r2SCAN run on tetragonal AlFe5Mn2 (111) surface in P4/mmm finished: work function = 4.26 eV